DFT results

[DFT-r2SCAN] Ir (Fm-3m, #225), free-standing (111) nanofilm (thickness 0.67 nm), 3 atomic layers thick, top surface covered by an ordered hydrogen overlayer at 7.8 atoms nm⁻², T = 300 K, current ∥ [1-21] (remark: not checked against measurements): Sharvin conductance per unit width with E_F shifted by -0.2 eV = 14.5 G₀/nm, Sharvin conductance per unit width with E_F shifted by -0.1 eV = 14.0 G₀/nm, Sharvin conductance per unit width with E_F shifted by +0.1 eV = 13.4 G₀/nm, Sharvin conductance per unit width with E_F shifted by +0.2 eV = 14.3 G₀/nm
[PBEsol + non-self-consistent spin-orbit coupling on rescaled r2SCAN geometries] Al1 Ru1 (Pm-3m, #221), free-standing (100) nanofilm (thickness 0.45 nm), 3 atomic planes, both outermost planes Al, [010] transport at 300 K (remark: not checked against measurements; run without spin, though it may be magnetic): ballistic conductance per unit width = 4.19 G₀/nm, Sharvin conductance per unit area = 0.726 ×10¹⁵ S/m², ballistic conductance per unit area relative to bulk = 0.574, (σ/τ)/(σ/τ)_bulk at equal constant τ = 0.350
[PBEsol on rescaled r2SCAN geometries] Mo1 Si2 (I4/mmm, #139), free-standing (110) nanofilm (thickness 1.13 nm), 5 atomic layers thick, top surface covered by an ordered oxygen overlayer at 5.6 atoms nm⁻², T = 300 K, current ∥ [1-10] (remark: not checked against measurements): ballistic conductance per unit width = 4.51 G₀/nm, Sharvin conductance per unit area = 0.309 ×10¹⁵ S/m², ballistic conductance per unit area relative to bulk = 2.54, (σ/τ)/(σ/τ)_bulk at equal constant τ = 1.55, ballistic conductance relative to the clean film along the same crystal direction = 0.760
[RPBE on rescaled r2SCAN geometries] W (Im-3m), free-standing 1.35 nm thick (110) film, 6 atomic layers, 300 K, current along [1-1-1] (remark: not checked against measurements): Sharvin conductance per unit width with E_F shifted by -0.2 eV = 19.0 G₀/nm, Sharvin conductance per unit width with E_F shifted by -0.1 eV = 18.7 G₀/nm, Sharvin conductance per unit width with E_F shifted by +0.1 eV = 20.2 G₀/nm, Sharvin conductance per unit width with E_F shifted by +0.2 eV = 22.0 G₀/nm
[DFT-r2SCAN] Al (Fm-3m, #225), free-standing (111) nanofilm (thickness 0.69 nm), 3 atomic layers thick, top surface covered by an ordered fluorine overlayer at 7.3 atoms nm⁻², T = 300 K, current ∥ [10-1] (remark: not checked against measurements; partly reconstructed from the ideal cut): ballistic conductance per unit width = 13.4 G₀/nm, Sharvin conductance per unit area = 1.51 ×10¹⁵ S/m², ballistic conductance per unit area relative to bulk = 1.10, (σ/τ)/(σ/τ)_bulk at equal constant τ = 0.947, ballistic conductance relative to the clean film along the same crystal direction = 1.26
[PBEsol on rescaled r2SCAN geometries] Rh (Fm-3m, #225), free-standing (110) nanofilm (thickness 0.67 nm), 5 atomic layers thick, top surface covered by an ordered hydrogen overlayer at 9.8 atoms nm⁻², T = 300 K, current ∥ [1-10] (remark: not checked against measurements; functionals differ widely on its moments): Sharvin conductance per unit width with E_F shifted by -0.2 eV = 12.8 G₀/nm, Sharvin conductance per unit width with E_F shifted by -0.1 eV = 13.2 G₀/nm, Sharvin conductance per unit width with E_F shifted by +0.1 eV = 14.1 G₀/nm, Sharvin conductance per unit width with E_F shifted by +0.2 eV = 14.9 G₀/nm
[PBEsol on rescaled r2SCAN geometries] Mo (Im-3m), free-standing 1.78 nm thick (110) film, 8 atomic layers, with 7.1 H atoms/nm² adsorbed in an ordered layer on the top face, 300 K, current along [1-1-1] (remark: not checked against measurements): ballistic conductance per unit width = 28.5 G₀/nm, Sharvin conductance per unit area = 1.25 ×10¹⁵ S/m², ballistic conductance per unit area relative to bulk = 0.965, (σ/τ)/(σ/τ)_bulk at equal constant τ = 0.718, ballistic conductance relative to the clean film along the same crystal direction = 0.902
[RPBE on rescaled r2SCAN geometries] NiSi2 (Fm-3m), free-standing 0.72 nm thick (100) film, 5 atomic layers, both faces Si-terminated, 300 K, current along [001] (remark: not checked against measurements): Sharvin conductance per unit width with E_F shifted by -0.2 eV = 9.57 G₀/nm, Sharvin conductance per unit width with E_F shifted by -0.1 eV = 9.94 G₀/nm, Sharvin conductance per unit width with E_F shifted by +0.1 eV = 9.58 G₀/nm, Sharvin conductance per unit width with E_F shifted by +0.2 eV = 9.67 G₀/nm
[PBEsol + non-self-consistent spin-orbit coupling on rescaled r2SCAN geometries] N1 Ta1 (P-6m2, #187), free-standing (0001) nanofilm (thickness 0.43 nm), 3 atomic planes, both outermost planes Ta, [11-20] transport at 300 K (remark: not checked against measurements; functionals differ widely on its moments): ballistic conductance per unit width = 8.42 G₀/nm, Sharvin conductance per unit area = 1.51 ×10¹⁵ S/m², ballistic conductance per unit area relative to bulk = 79.7, (σ/τ)/(σ/τ)_bulk at equal constant τ = 66.3
[RPBE on rescaled r2SCAN geometries] NiSi (Pnma), free-standing 0.84 nm thick (001) film, 12 atomic layers, both faces Si-terminated and cut 0.59 Å above the next Ni layer, with 5.9 N atoms/nm² adsorbed in an ordered layer on the top face, 300 K, current along [100] (remark: not checked against measurements): ballistic conductance per unit width = 4.51 G₀/nm, Sharvin conductance per unit area = 0.411 ×10¹⁵ S/m², ballistic conductance per unit area relative to bulk = 0.645, (σ/τ)/(σ/τ)_bulk at equal constant τ = 0.280
[PBEsol on rescaled r2SCAN geometries] Cu (Fm-3m, #225), free-standing (100) nanofilm (thickness 0.72 nm), 4 atomic layers thick, top surface covered by an ordered fluorine overlayer at 7.8 atoms nm⁻², T = 300 K, current ∥ [011] (remark: not checked against measurements): Sharvin conductance per unit width with E_F shifted by -0.2 eV = 7.38 G₀/nm, Sharvin conductance per unit width with E_F shifted by -0.1 eV = 7.04 G₀/nm, Sharvin conductance per unit width with E_F shifted by +0.1 eV = 5.23 G₀/nm, Sharvin conductance per unit width with E_F shifted by +0.2 eV = 4.73 G₀/nm
[PBEsol on rescaled r2SCAN geometries] TiSi2 (Fddd), free-standing 0.5 nm thick (111) film, with a the shortest axis and c the longest, 8 atomic layers, both faces Si-terminated and cut 0.28 Å above the next Si layer, 300 K, current along [1-10] (remark: not checked against measurements; partly reconstructed from the ideal cut): ballistic conductance per unit width = 2.23 G₀/nm, Sharvin conductance per unit area = 0.350 ×10¹⁵ S/m², ballistic conductance per unit area relative to bulk = 0.561, (σ/τ)/(σ/τ)_bulk at equal constant τ = 0.263
[DFT-r2SCAN] Os (P63/mmc), free-standing 1.73 nm thick (0001) film, 8 atomic layers, 300 K, current along [1-100] (remark: not checked against measurements): Sharvin conductance per unit width with E_F shifted by -0.2 eV = 28.0 G₀/nm, Sharvin conductance per unit width with E_F shifted by -0.1 eV = 28.8 G₀/nm, Sharvin conductance per unit width with E_F shifted by +0.1 eV = 29.6 G₀/nm, Sharvin conductance per unit width with E_F shifted by +0.2 eV = 29.8 G₀/nm
[PBEsol on rescaled r2SCAN geometries] As1 Nb1 (I41md, #109), free-standing (001) nanofilm (thickness 2.36 nm), 16 atomic layers thick, inequivalent surfaces, Nb termination on top, T = 300 K, current ∥ the more conductive in-plane ⟨100⟩ axis (remark: not checked against measurements): Sharvin conductance per unit width with E_F shifted by -0.2 eV = 11.5 G₀/nm, Sharvin conductance per unit width with E_F shifted by -0.1 eV = 10.0 G₀/nm, Sharvin conductance per unit width with E_F shifted by +0.1 eV = 6.47 G₀/nm, Sharvin conductance per unit width with E_F shifted by +0.2 eV = 6.05 G₀/nm
[PBEsol on rescaled r2SCAN geometries] NiAl (Pm-3m), free-standing 1.29 nm thick (100) film, 9 atomic layers, both faces Al-terminated, 300 K, current along [011] (remark: not checked against measurements): Sharvin conductance per unit width with E_F shifted by -0.2 eV = 17.4 G₀/nm, Sharvin conductance per unit width with E_F shifted by -0.1 eV = 16.1 G₀/nm, Sharvin conductance per unit width with E_F shifted by +0.1 eV = 17.1 G₀/nm, Sharvin conductance per unit width with E_F shifted by +0.2 eV = 17.9 G₀/nm
[DFT-r2SCAN] Al2 Cu1 (I4/mcm, #140), free-standing (110) nanofilm (thickness 1.41 nm), 13 atomic planes, both surfaces truncated at the Al plane 1.35 Å above the next Al plane, current in the [1-1-1] direction at 300 K (remark: not checked against measurements): Sharvin conductance per unit width with E_F shifted by -0.2 eV = 14.4 G₀/nm, Sharvin conductance per unit width with E_F shifted by -0.1 eV = 14.1 G₀/nm, Sharvin conductance per unit width with E_F shifted by +0.1 eV = 13.9 G₀/nm, Sharvin conductance per unit width with E_F shifted by +0.2 eV = 12.9 G₀/nm
[DFT-r2SCAN] Ag (Fm-3m, #225), free-standing (100) nanofilm (thickness 0.62 nm), 3-monolayer film, J ∥ [011], 300 K (remark: not checked against measurements): ballistic conductance per unit width = 7.52 G₀/nm, Sharvin conductance per unit area = 0.946 ×10¹⁵ S/m², ballistic conductance per unit area relative to bulk = 1.04, (σ/τ)/(σ/τ)_bulk at equal constant τ = 0.952
[PBEsol on rescaled r2SCAN geometries] RhAl (Pm-3m), free-standing 1.05 nm thick (110) film, 5 atomic layers, with 8 N atoms/nm² adsorbed in an ordered layer on the top face, 300 K, current along [001] (remark: not checked against measurements; functionals differ widely on its moments): Sharvin conductance per unit width with E_F shifted by -0.2 eV = 9.71 G₀/nm, Sharvin conductance per unit width with E_F shifted by -0.1 eV = 9.21 G₀/nm, Sharvin conductance per unit width with E_F shifted by +0.1 eV = 7.32 G₀/nm, Sharvin conductance per unit width with E_F shifted by +0.2 eV = 6.69 G₀/nm
[DFT-r2SCAN] Al3Sc (Pm-3m), free-standing 1.02 nm thick (100) film, 5 atomic layers, both faces Al-terminated, with 6 O atoms/nm² adsorbed in an ordered layer on the top face, 300 K, current along [010] (remark: not checked against measurements): ballistic conductance per unit width = 5.61 G₀/nm, Sharvin conductance per unit area = 0.426 ×10¹⁵ S/m², ballistic conductance per unit area relative to bulk = 0.733, (σ/τ)/(σ/τ)_bulk at equal constant τ = 0.629, ballistic conductance relative to the clean film along the same crystal direction = 0.797
[PBEsol on rescaled r2SCAN geometries] Mo3Si (Pm-3n), free-standing 0.43 nm thick (100) film, 3 atomic layers, both faces Mo/Si-terminated, 300 K, current along the less conductive in-plane <100> axis (remark: not checked against measurements): ballistic conductance per unit width = 5.67 G₀/nm, Sharvin conductance per unit area = 1.03 ×10¹⁵ S/m², ballistic conductance per unit area relative to bulk = 1.27, (σ/τ)/(σ/τ)_bulk at equal constant τ = 0.891, percentage of ballistic conductance carried by majority-spin electrons = 48 %
[PBEsol on rescaled r2SCAN geometries] Mo1 P1 (P-6m2, #187), free-standing (10-10) nanofilm (thickness 0.56 nm), 4-atomic-layer slab, asymmetrically terminated, topmost layer P, 300 K, J ∥ [0001] (remark: not checked against measurements): ballistic conductance per unit width = 4.88 G₀/nm, Sharvin conductance per unit area = 0.679 ×10¹⁵ S/m², ballistic conductance per unit area relative to bulk = 0.895, (σ/τ)/(σ/τ)_bulk at equal constant τ = 0.564
[RPBE on rescaled r2SCAN geometries] Ru (P63/mmc, #194), free-standing (0001) nanofilm (thickness 1.07 nm), 5 atomic layers thick, top surface covered by an ordered chlorine overlayer at 7.9 atoms nm⁻², T = 300 K, current ∥ [1-100] (remark: not checked against measurements; the adsorbed atoms are so close that they probably repel and overlap): ballistic conductance per unit width = 19.8 G₀/nm, Sharvin conductance per unit area = 1.43 ×10¹⁵ S/m², ballistic conductance per unit area relative to bulk = 1.03, (σ/τ)/(σ/τ)_bulk at equal constant τ = 0.761, ballistic conductance relative to the clean film along the same crystal direction = 0.832
[RPBE on rescaled r2SCAN geometries] Co1 Si2 (Fm-3m, #225), free-standing (110) nanofilm (thickness 1.13 nm), 6-monolayer film, J ∥ [1-10], 300 K (remark: not checked against measurements): Sharvin conductance per unit width with E_F shifted by -0.2 eV = 8.20 G₀/nm, Sharvin conductance per unit width with E_F shifted by -0.1 eV = 7.63 G₀/nm, Sharvin conductance per unit width with E_F shifted by +0.1 eV = 10.7 G₀/nm, Sharvin conductance per unit width with E_F shifted by +0.2 eV = 10.7 G₀/nm
[PBEsol on rescaled r2SCAN geometries] Ru1 Si1 (Pm-3m, #221), free-standing (110) nanofilm (thickness 1.24 nm), 6-monolayer film, J ∥ [001], 300 K (remark: not checked against measurements): ballistic conductance per unit width = 12.0 G₀/nm, Sharvin conductance per unit area = 0.754 ×10¹⁵ S/m², ballistic conductance per unit area relative to bulk = 1.66, (σ/τ)/(σ/τ)_bulk at equal constant τ = 1.22